First-principles data

1. gas-phase dissociative electron attachment e⁻ + GeHEt2 → GeEt2 + H⁻: r²SCAN-D4//ωB97X-D3(BJ) (remark: not checked against measurements) 0 K thermochemical threshold energy 1.78 eV
2. cyclo[C(CH2CH2)CHCHCHCH]_ad + O_ad → cyclo[C(CHCH2)CHCHCHCH]_ad + OH_ad on the (10-11) surface of Ru: harmonic transition-state theory on optB88-vdW//rev-vdW-DF2 (remark: the same calculation in rev-vdW-DF2 missed its lab check on barriers; only an estimate, as no saddle converged) log₁₀(k1/s⁻¹), forward step, per site with θ = 1 for each adsorbed reactant, T = 200 °C 2.1, log₁₀(k1/s⁻¹), forward step, per site with θ = 1 for each adsorbed reactant, T = 300 °C 4.0, log₁₀(k1/s⁻¹), forward step, per site with θ = 1 for each adsorbed reactant, T = 400 °C 5.4, log10 of the backward rate constant in site⁻¹ s⁻¹ at 300 °C and unit coverages 2.0
3. cubic scandium trialuminide [Pm-3m, #221], vacancy-mediated migration of Ti, on Al's site, paired with a vacancy of Al: PBEsol on r²SCAN geometries (remark: the same calculation in r2SCAN missed its lab check; an upper bound) diffusion activation energy at constant vacancy concentration 1.14 eV
4. amorphous GaZnO_x (Ga/Zn = 1/2), O atom (bonded to 1 Ga and 3 Zn; 3.30 Å from the defect) at an O vacancy (charge +2; the missing O was bonded to 4 Zn; nearest metals Zn at 2.1 Å, Zn at 2.4 Å, Zn at 2.5 Å, Zn at 2.9 Å and Ga at 3.0 Å): HSE06 on r²SCAN geometries (remark: such values missed their lab check; a learned potential made the glass; includes a lasting rearrangement of the glass) ¹⁷O quadrupolar coupling constant C_Q 1.86 MHz
5. w-aluminum nitride, substitutional Mn impurity at the Al site (Mn(Al)), charge -1, 5 unpaired electrons, no free-carrier scattering, 1e20 defects/cm³: r²SCAN + T-matrix and Boltzmann transport (remark: this method missed its lab check on dopants that give free carriers; the defect's scattering is probably a little low; leaves out scattering by the defect's spin or reorientation) average inverse phonon lifetime due to defects at 2 THz 0.38 ns⁻¹, average inverse phonon lifetime due to defects at 3 THz 3.2 ns⁻¹, average inverse phonon lifetime due to defects at 4 THz 31 ns⁻¹, average inverse phonon lifetime due to defects at 6 THz 150 ns⁻¹, average inverse phonon lifetime due to defects at 8 THz 81 ns⁻¹, average inverse phonon lifetime due to defects at 12 THz 94 ns⁻¹
6. Ir/Ir(111), single adatom at a B-type step with alternating Ir and Sb edge atoms: transition-state theory on RPBE with r²SCAN+rVV10's prefactor (remark: the same calculation in r2SCAN+rVV10 missed its lab check on barriers; the adatom is metastable, as it's lower once it enters or rearranges the surface; the added element's arrangement is assumed; the prefactor is assumed, and may be tenfold off) push-out rate per path for descending the step at 25 °C 2200 s⁻¹, push-out rate per path for descending the step at 100 °C 140000 s⁻¹, push-out rate per path for descending the step at 250 °C 1.7e+07 s⁻¹, push-out rate per path for descending the step at 400 °C 2.3e+08 s⁻¹
7. Si(100)(2×1) with two F atoms per dimer (one on each Si), etch step (*Si)2(*SiF)SiF + CF2(g) → (*Si)2SiF-CF2-*SiF (CF2 inserting into the Si-Si dimer bond), 1.18 nm² cell: RPBE//r²SCAN+rVV10 (remark: r2SCAN+rVV10 missed its lab check on barriers; a barrierless path may exist) E(TS) − E(adsorbed reactants) 0.30 eV, barrier height relative to the separated reactants 0.44 eV, backward barrier 2.22 eV, overall activation energy (maximum energy increase from any state to any subsequent state) 0.44 eV
8. β-Si3N4(0001) with 6.0 NH2 and 6.0 NH per nm², etch step (*N)2(*NH)Si(OH) + HF(g) → (*N)2SiF(OH)···*NH2 (HF adding across the Si-N back bond (to *NH)), 1.50 nm² cell: transition-state theory on r²SCAN+rVV10 (remark: this method missed its lab check on barriers; a higher saddle may lie on the way) log₁₀ of the barrier-crossing rate (s⁻¹ per free site) from the gas phase at 250 °C and 1 Torr -3.5, log₁₀ of the barrier-crossing rate (s⁻¹ per free site) from the gas phase at 600 °C and 1 Torr -1.1, common logarithm of the rate coefficient in s⁻¹ for crossing the barrier from the adsorbed state at 25 °C -9.8, common logarithm of the rate coefficient in s⁻¹ for crossing the barrier from the adsorbed state at 250 °C -0.4, common logarithm of the rate coefficient in s⁻¹ for crossing the barrier from the adsorbed state at 600 °C 4.6
9. interstitial H in a non-crystalline In-Ga-Zn mixed oxide (In:Ga:Zn = 1:3:2 by moles of metal), charge -1, as a hydroxyl whose O is bonded to Ga at 1.90 Å, Ga at 1.96 Å, with the next O 1.69 Å from H: DFT-r2SCAN (remark: a learned potential made the glass; this method's wavenumbers just missed their lab check) O-H stretching frequency in the harmonic approximation 3180 1/cm, d(O–H) 0.991 Å, net Bader charge of H 0.63 e
10. wurtzite-type GaN with magnesium substituted on 4.17% and niobium on 2.08% of the cation sites, stress-free, one quasi-random Ga45Mg2NbN48 cell: DFT-PBEsol (remark: not checked against measurements) k_t² 1.8 %
11. reaction Al(N(CH3)2)3* + Ti(N(CH3)2)2Cl2* → Al(N(CH3)2)3Cl* + Ti(N(CH3)2)2Cl* on Al-terminated Al3Ti(110): RPBE//rev-vdW-DF2 (remark: this method puts whole depositions too far uphill) reaction energy E_rxn, non-interacting separate adsorbates 0.21 eV
12. Ga vacancy with added 2 H near the interface of amorphous SiO2 on amorphous InGaZnO4 (model 2), 2.4 Å into the amorphous InGaZnO4 from interface 1: DFT-HSE06 (remark: one site in one model; the defect moves or rebonds away from this site) total spin magnetisation in charge state +1 0.00 Bohr magnetons